Calculated properties

Q: What does HSE06 (partly with r²SCAN force constants) + T-matrix and Boltzmann transport give for Mn_Zn in zincite (zinc oxide) (charge +1, 4 unpaired electrons, no free-carrier scattering, 1e20 defects/cm³) (remark: the same calculation in r2SCAN missed its lab check on dopants that give free carriers; leaves out scattering by the defect's spin or reorientation; from a small supercell, whose images affect the defect strongly; the longest shear waves are probably too slow)?
A: The average mass-only phonon-defect scattering rate at 0.5 THz is 0.00028 ns⁻¹ and the average mass-only phonon-defect scattering rate at 1 THz is 0.0042 ns⁻¹.

Task: estimate the rev-vdW-DF2 result for SiH2I2* → SiHI2* + H* on Ni-precovered Ni/Si-terminated NiSi(111) (7.8 Ni/nm²) (1.16 nm² cell) (remark: this method missed its lab check on clean surfaces' barriers; an adsorbate has partly split; an adsorbed state may be short-lived; the path may rise further; only an estimate, as no saddle converged; further bonds break past the saddle; the top lies below the separated reactants or products).
Answer: reverse barrier height, Eb,rev, from products at infinite separation on the surface -0.19 eV

Q: What does RPBE on rescaled rev-vdW-DF2 geometries give for outward migration of oxygen at the Si/Ti-terminated (0001) surface of Ti5Si3 (2.1 O atoms/nm², from its most stable site 2.15 to 4.3 Å deep to that up to 2.15 Å deep) (remark: not checked against measurements)?
A: The effective barrier for the overall process, ZPE not included is 2.46 eV.

Q: What does rev-vdW-DF2 on r²SCAN+rVV10 geometries give for one CO2 molecule in amorphous-phase GeS2 (at one cell's lowest site, centred 2.67 Å from the nearest atom of the undisturbed glass, closest contact O to Ge 2.52 Å) (remark: not checked against measurements; a learned potential made the glass)?
A: The solution energy (relative to the free gas, negative if bound) is -0.32 eV.

Q: What does DD-r²SCAN give for Ni_B in zinc blende boron arsenide (in its lowest form at each charge) (remark: not checked against measurements)?
A: The V_rel (q = -1, EF = VBM) is 10.8 Å³, the relaxation volume for q = -1, EF at the CBM is 11.8 Å³, the lower bound over defect orientations of the formation energy change per unit tensile biaxial strain in the (001) plane, charge -1, Fermi level at VBM is -189 meV/%, the maximum dE_f/dε over defect orientations for biaxial tensile strain in the (001) plane, q = -1, EF at the VBM is -130 meV/%, the strain derivative of the defect formation energy for uniaxial stress along [110] (tensile strain positive), charge state -1, EF at the VBM, minimum over defect orientations is -141 meV/% and the maximum strain derivative of the defect formation energy over orientations, uniaxial tension along [110], charge state -1, Fermi level at the VBM is -45 meV/%.

Task: estimate the hybrid DFT (HSE06) result for the H_i–Y_La pair in hexagonal lanthanum oxide (charge 0, spin 1/2, about Cs symmetry, nucleus: Y with 7 O at 2.24 to 2.74 Å, part of the defect, 4.8 Å from the atom with the most spin) (remark: this charge is never the stable one; the isotropic part lacks core polarization).
Answer: isotropic hyperfine constant a of yttrium-89 -3.35 MHz and axial component b of the ⁸⁹Y hyperfine tensor (where A∥ = a + 2b) -0.41 MHz

Task: estimate the PBEsol ΔSCF on r²SCAN geometries result for the V_O–La_Hf pair in monoclinic hafnium oxide (charge -1, on the O site with 3 Hf at 2.04 to 2.14 Å, atom: Hf with 6 O at 2.03 to 2.28 Å, 2.2 Å from the defect) (remark: such values missed their lab check, which had only other elements; the frozen core may make Hf's shifts 10 to 20% too large).
Answer: Hf 4f XPS chemical shift relative to the defect-free host -1.03 eV

Task: estimate the PW6B95-D3(BJ)//ωB97X-D3(BJ) result for the gas-phase abstraction Ru(MeCp)2 + H → Ru(cyclo[C(CH2)CHCHCHCH])(MeCp) + H2 (remark: the same calculation in ωB97M-V missed its lab check on activation energies).
Answer: Δ‡H at 298 K (doublet PES, referenced to separated reactants) 22.3 kJ mol⁻¹

Q: What does binary-encounter-Bethe (BEB) theory on G0W0 levels//ωB97X-D3(BJ) give for gaseous AlMe2Et (name: ethyldimethylaluminium) (remark: not checked against measurements)?
A: The total ionisation cross section σ_ion for 10 eV electrons is 0.0626 Å², the total ionisation cross section σ_ion for 12 eV electrons is 0.648 Å², the total ionisation cross section σ_ion for 15 eV electrons is 2.45 Å², the total ionisation cross section σ_ion for 20 eV electrons is 6.46 Å², the total ionisation cross section σ_ion for 30 eV electrons is 11.8 Å² and the total ionisation cross section σ_ion for 50 eV electrons is 15.7 Å².

Q: What does rev-vdW-DF2 on r²SCAN+rVV10 geometries give for one He atom on free-standing graphene with a trivacancy (remark: r2SCAN+rVV10 missed its lab check on the few such cases measured; partly strain, at r2SCAN+rVV10's lattice constant)?
A: The potential energy at the permeation saddle point relative to infinite gas–sheet separation is 1.48 eV.

Task: estimate the DFT-PBEsol result for the type A step (close-packed edge, {100}-type riser) between (111) terraces of cubic cobalt (Co) (Fm-3m) (unreconstructed, one layer high, from the vicinal (335) surface with terraces 7.8 Å wide, for the Co atom with 10 neighbours within 2.94 Å).
Answer: displacement Δz from the ideal bulk site along the outward normal of the vicinal surface 0.05 Å, average relative bond-length change Δd/d_bulk 0.0 %, mean energy of the filled d states (EF set to zero) -2.15 eV and site-resolved magnetic moment 1.70 Bohr magnetons

Task: estimate the PBEsol on HSE06 geometries result for the Cd_Ga–Al_Ga pair in wurtzite gallium nitride (P63mc) (charge 0, spin 1/2, about Cs symmetry, nucleus: Ga with 4 N at 1.94 to 1.95 Å, 3.52 Å from the atom with the most spin).
Answer: ⁶⁹Ga quadrupole coupling constant -0.79 MHz and N↑ − N↓ in the atom's Voronoi cell -0.001 electrons

Q: What does r²SCAN+rVV10//rev-vdW-DF2 give for the reaction Ru(CH2CHCHCH2)(PhEt)* → Ru(CH2CHCHCH)(PhEt)* + H* on Ru(10-11) (PhEt: ethylbenzene) (remark: the same calculation in rev-vdW-DF2 missed its lab check)?
A: The apparent activation barrier, referenced to the gas-phase reactant is -5.34 eV.

Q: What does TASK give for a regular Si-Si bond with added Cl near the interface of SiO2 on Si(001) (model 3) (1.6 Å into the Si from interface 1) (remark: one site in one model; the passivant doesn't stay bonded at the defect; the defect moves or rebonds away from this site; its depth differs with its charge; the same calculation in HSE06 missed its lab check)?
A: The (0/-1) charge transition level above the Si VBM is 0.63 eV.

Task: estimate the hybrid DFT (HSE06) result for N on O's site next to a vacancy of Al in theta-Al2O3 (C2/m) (charge +1, spin 1/2, on the Al site with 4 O at a mean 1.77 Å and the O site with 3 Al at a mean 1.83 Å, about C1 symmetry, nucleus: Al with 6 O at 1.83 to 2.07 Å, 3.12 Å from the atom with the most spin).
Answer: ²⁷Al nuclear quadrupole coupling constant (NQCC) 7.91 MHz, asymmetry parameter η 0.46, N↑ − N↓ in the atom's Voronoi cell 0.010 electrons, s-projected spin magnetization within the atom's PAW sphere 0.002 electrons, Np↑ − Np↓ in the atom's PAW sphere 0.004 electrons and Nd↑ − Nd↓ in the atom's PAW sphere 0.002 electrons

Task: estimate the PBEsol on r²SCAN+rVV10 geometries result for a polar tetragonal (P4mm) PbZr0.5Ti0.5O3(001) slab between the (001) faces of two short-circuited iridium electrodes (17 cation planes thick, ending in (Zr,Ti)O2, ordered alloy, fcc Ir strained to fit the film, abrupt single-domain model) (remark: the same calculation in HSE06 missed its lab check; carriers spilled into the film in r2SCAN+rVV10, so barriers and fields reflect a pinned band edge, not the interface).
Answer: Φn (P pointing away from the interface) 0.93 eV, electron injection barrier at the electrode to which the polarization points -0.15 eV, EF − EV at the interface that the polarisation points away from 1.49 eV and Φp (P pointing toward the interface) 2.56 eV

Task: estimate the r²SCAN+rVV10 with HSE06 band edges result for Pt_i in zinc blende cadmium telluride (F-43m) (remark: a lower state may be missing).
Answer: zero-phonon line energy E_ZPL for capture of an electron by the defect with charge +1 1.13 eV, structural relaxation energy after a defect of charge +1 captures an electron 0.17 eV, average phonon energy for electron capture in charge state +1 16 meV, HR factor S, lower limit (e⁻ capture, charge state +1) 11.1, classical NMP barrier (e⁻ capture, initial charge state +1) 1.30 eV and PL band width W(300 K) for electron capture by the +1 state 0.23 eV

Q: What does a mean-field microkinetic model on rev-vdW-DF2 (worse than guessing on published processes) give for thermal TiSi2 ALD on Si-terminated C49-TiSi2(021) (a < c < b) using TiBr4/SiH3CH3 cycles (doses: 10 Pa for 2 s then 100 Pa for 10 s, with 5 s purges) (remark: this model missed its lab check; saturation is unsure, as dense layers rebuild the surface; no growth of TiSi2, with solid C favoured; that may be false, as this functional puts deposition too far uphill)?
A: The net growth per cycle (GPC) of Si at 300 °C is 0.00 atoms/nm², the net growth per cycle (GPC) of Ti at 300 °C is 0.00 atoms/nm², the net growth per cycle (GPC) of Si at 400 °C is 0.00 atoms/nm² and the net growth per cycle (GPC) of Ti at 400 °C is 0.00 atoms/nm².

Q: What does DFT-PBEsol give for the band of the bend of OH bonded to Hf and Si (one mode per cell) at the reacting site after the step O-HfCl3* + Me2NNH2 → O-HfCl2(NHNMe2)* + HCl (earlier: HfCl4 binds at O-H and loses Cl as HCl) on alpha-cristobalite SiO2 (101) surface carrying 4.9 × 10¹⁴ single silanols/cm² (1.6 nm² cell) (remark: not checked against measurements; the product may have lower forms)?
A: The infrared intensity I⊥ (per cell, field perpendicular to the surface plane) is 27 km/mol.

Q: What does DFT (r2SCAN) give for an In atom (bonded to 6 O; 4.00 Å from the defect) at interstitial H (charge +1; as a hydroxyl; nearest metals In at 2.6 Å, In at 2.6 Å, In at 2.8 Å, Ga at 2.8 Å and Ga at 3.0 Å) in amorphous ternary oxide containing indium and gallium in a mole ratio of 2 to 1 (remark: such values missed their lab check, which had only other elements; a learned potential made the glass)?
A: The indium-115 quadrupolar coupling C_Q is 157 MHz and the electric field gradient asymmetry parameter is 0.23.

Task: estimate the r²SCAN+rVV10 result for the band of the O-H stretch of hydrogen-bonded OH bonded to Si (2 modes per cell) at the reacting site after the step O-H* + MoO2Cl2 → O-MoO2Cl* + HCl on OH-modified Si(111) with one Si–OH bond at every surface Si atom (1.2 nm² cell) (remark: an idealized termination; the product may have lower forms).
Answer: intensity-weighted average harmonic wavenumber 3587 cm^-1 and harmonic wavenumber after deuteration (H → D) 2614 cm^-1

Q: What does r²SCAN ΔSCF give for a Zn atom (neighbours O at 1.93, 1.99, 2.01 and 2.05 Å; nearest metal Zn at 3.16 Å; 2.34 Å from the defect) at interstitial H (charge +1; as a hydroxyl; nearest metals Zn at 2.3 Å, Ga at 2.6 Å, Ga at 2.6 Å, Zn at 2.6 Å and Zn at 2.7 Å) in amorphous ternary oxide containing gallium and zinc in a mole ratio of 1 to 1 (remark: not checked against measurements; a learned potential made the glass; without the cell's charged background, about 0.2 eV higher per unit of positive charge)?
A: The Zn 2p BE shift vs. mean Zn BE of the defect-free film is 0.69 eV.

Q: What does DD-PBE0 on HSE06 geometries give for S on O's site in monoclinic ZrO2 (P21/c) (charge -1, spin 1/2, on the O site with 3 Zr at a mean 2.09 Å, about C1 symmetry, nucleus: Zr with 7 O at 2.07 to 2.28 Å, 3.17 Å from the atom with the most spin)?
A: The N↑ − N↓ in the atom's Voronoi cell is 0.169 electrons.

Task: estimate the ωB97X-D3(BJ) result for the encounter complex for gas-phase conversion of PtCl2(CO)2 and Al(C2H5)3 into Pt(C2H5)Cl(CO)2 and Al(C2H5)2Cl by ligand exchange (singlet).
Answer: Al–Cl distance (bond formed in the reaction) 2.51 Å and Mayer bond order of the Al–Cl bond formed in the reaction 0.36

Q: What does ωB97M-V//ωB97X-D3(BJ) give for gaseous Mg(acac) (name: (acetylacetonato)magnesium) (remark: not checked against measurements)?
A: The ionization energy (adiabatic) is 5.82 eV.

Task: estimate the rev-vdW-DF2 result for CH3I(ads) → CH3(ads) + I(ads) on CoSi2(110) with mixed Co/Si termination (remark: this method missed its lab check).
Answer: energy barrier for the surface reaction from the adsorbed initial state 0.86 eV and apparent activation barrier, referenced to the gas-phase reactant 0.04 eV

Q: What does r²SCAN+rVV10 give for the reaction H2O(g) → OH* + H* (dissociative adsorption) at the two atoms of one dimer (bare Si and bare Si) on otherwise H-covered 3C-SiC(001)-2×1 (1.52 nm² cell)?
A: The length of the newly formed O-Si bond in the product is 1.64 Å and the length of the newly formed H-Si bond in the product is 1.49 Å.

Q: What does hybrid DFT (HSE06) give for Au on Mo's site in α-MoO3 (Pnma) (remark: spin-orbit coupling matters here, and is left out; less sure for a partly filled d or f shell; a charge may not be stable; an unsure finite-size correction; the carriers may be the host's own; the host's gap is unsure)?
A: The (4−/5−) charge transition level above the VBM is 3.45 eV and the (4−/5−) charge transition level below the CBM is 0.07 eV.

Q: What does PBE0-D3(BJ)//ωB97X-D3(BJ) give for the gas-phase dissociative electron attachment e⁻ + Sn(OH)(iPr-amd) → Sn(iPr-amd)⁻ + OH (iPr-amd: N,N'-diisopropylacetamidinato) (remark: not checked against measurements)?
A: The 0 K thermochemical limit for the reaction is 3.64 eV.

Q: What does HSE06 on r²SCAN geometries give for an extra La atom in amorphous La2Si2O7 (charge +3, Fermi level at mid-gap, mean over cells' lowest sites) (remark: not checked against measurements; a learned potential made the glass)?
A: The solution energy with a gas-phase La atom as reference is -8.78 eV.

Task: estimate the DD-r²SCAN result for Ag on Hf's site in HfZrO4 (Pc) (net spin 1 μB at charge -2 and 0 μB at charge -3) (remark: the host also self-traps holes; such values missed their lab check).
Answer: vertical emission energy for radiative hole capture at charge state -3 2.09 eV and vertical optical ionization energy, hole to the valence band, initial charge state -2 4.28 eV

Q: What does r²SCAN ΔSCF give for a Zn atom (neighbours O at 1.94, 1.96, 1.96 and 2.11 Å; nearest metal Zn at 2.72 Å; 2.5 Å from the defect) at an O vacancy (charge +2; the missing O was bonded to 4 Zn; nearest metals Zn at 2.1 Å, Zn at 2.4 Å, Zn at 2.5 Å, Zn at 3.1 Å and Zn at 3.2 Å) in amorphous ternary oxide containing indium and zinc in a mole ratio of 1 to 5 (remark: not checked against measurements; a learned potential made the glass; includes a lasting rearrangement of the glass; without the cell's charged background, about 0.2 eV higher per unit of positive charge)?
A: The Zn 2p BE shift vs. mean Zn BE of the defect-free film is 0.30 eV.